Simulation summary

compound	symmetry	system	method	theoretical widest gap near the Fermi level [eV]	theoretical gap between filled and empty levels [eV]	experimental value
c-boron nitride	-	Si(B) center, 1 of 27 replaced	HSE06	5.375	0.000	undoped BN (cubic, F-43m): band gap 6.1 eV
2H-molybdenum disulphide	P6_3/mmc, No. 194	Te(S) center, 1 of 16 replaced	HSE06@PBE	1.197	1.197	-